Simulation summary

Q: What does DFT-r2SCAN give for Sc2ZrAl3 (space group Imma)?
A: The elastic modulus c11 is 158 GPa, the elastic modulus c12 is 73.0 GPa, the elastic modulus c13 is 37.2 GPa, the elastic modulus c22 is 127 GPa, the elastic modulus c23 is 72.3 GPa and the elastic modulus c33 is 160 GPa.

Task: estimate the DFT-r2SCAN result for PtInBi (space group F-43m).
Answer: elastic modulus c11 134 GPa, elastic modulus c12 76.3 GPa and elastic modulus c44 18.3 GPa

Task: estimate the DFT-r2SCAN result for P1 Si1 V1 (space group C2/m).
Answer: elastic modulus c11 454 GPa, elastic modulus c12 68.4 GPa, elastic modulus c13 53.8 GPa, elastic modulus c22 378 GPa, elastic modulus c23 75.9 GPa and elastic modulus c33 393 GPa

Q: What does DFT-r2SCAN give for Ge1 La2 Zn3 (space group Pmm2)?
A: The elastic modulus c44 is 43.2 GPa, the elastic modulus c55 is 34.4 GPa and the elastic modulus c66 is 35.8 GPa.

Task: estimate the r2SCAN+rVV10 result for C12H16N4Na (space group C2/c).
Answer: elastic modulus c44 6.2 GPa, elastic modulus c55 8.2 GPa, elastic modulus c66 7.5 GPa, elastic modulus c15 -2.7 GPa, elastic modulus c25 -6.0 GPa and elastic modulus c35 0.0 GPa

Task: estimate the DFT-r2SCAN result for Sr4CuAu3 (space group Pmm2).
Answer: elastic modulus c11 56.7 GPa, elastic modulus c12 31.3 GPa, elastic modulus c13 26.6 GPa, elastic modulus c22 64.6 GPa, elastic modulus c23 28.9 GPa and elastic modulus c33 57.8 GPa

Task: estimate the r2SCAN+rVV10 result for C12H30O24Sm2 (space group P-1).
Answer: elastic modulus c45 3.3 GPa, elastic modulus c46 -1.7 GPa and elastic modulus c56 -3.8 GPa

Q: What does r2SCAN+U give for Li2AlCrO4 (space group P2/m)?
A: The elastic modulus c11 is 405 GPa, the elastic modulus c12 is 91.0 GPa, the elastic modulus c13 is 40.8 GPa, the elastic modulus c22 is 371 GPa, the elastic modulus c23 is 44.9 GPa and the elastic modulus c33 is 246 GPa.

Task: estimate the r2SCAN+U result for Fe4 Mg1 Ni1 O8 (space group C2/m).
Answer: elastic modulus c11 299 GPa, elastic modulus c12 136 GPa, elastic modulus c13 131 GPa, elastic modulus c22 314 GPa, elastic modulus c23 126 GPa and elastic modulus c33 319 GPa

Task: estimate the DFT-r2SCAN result for Rh1 S2 Se1 Y4 (space group P2/m).
Answer: elastic modulus c46 17.1 GPa

Q: What does r2SCAN+rVV10 give for Zr2Te (space group C2/m)?
A: The elastic modulus c44 is 50.0 GPa, the elastic modulus c55 is 30.2 GPa, the elastic modulus c66 is 53.8 GPa, the elastic modulus c15 is -11.1 GPa, the elastic modulus c25 is 1.4 GPa and the elastic modulus c35 is -3.8 GPa.

Task: estimate the DFT-r2SCAN result for BaRhAsO6 (space group P312).
Answer: elastic modulus c11 223 GPa, elastic modulus c12 113 GPa, elastic modulus c13 57.1 GPa, elastic modulus c33 127 GPa, elastic modulus c44 35.5 GPa and elastic modulus c15 17.9 GPa

Task: estimate the DFT-r2SCAN result for Al2 Ca1 La1 Si2 (space group P-3m1).
Answer: elastic modulus c11 168 GPa, elastic modulus c12 53.8 GPa, elastic modulus c13 31.8 GPa, elastic modulus c33 81.9 GPa, elastic modulus c44 49.0 GPa and elastic modulus c14 -0.7 GPa

Task: estimate the r2SCAN+U result for Mn3TiO6 (space group P1).
Answer: elastic modulus c44 65.3 GPa, elastic modulus c55 66.3 GPa, elastic modulus c66 72.5 GPa, elastic modulus c14 -4.9 GPa, elastic modulus c15 1.8 GPa and elastic modulus c16 -29.2 GPa

Q: What does DFT-r2SCAN give for Sc1 Y2 Zn6 (space group P6/mmm)?
A: The elastic modulus c11 is 171 GPa, the elastic modulus c12 is 43.2 GPa, the elastic modulus c13 is 46.8 GPa, the elastic modulus c33 is 100 GPa and the elastic modulus c44 is 47.1 GPa.

Task: estimate the DFT-r2SCAN result for EuGa2 (space group Imma).
Answer: elastic modulus c11 96.0 GPa, elastic modulus c12 29.5 GPa, elastic modulus c13 44.7 GPa, elastic modulus c22 89.9 GPa, elastic modulus c23 41.0 GPa and elastic modulus c33 82.4 GPa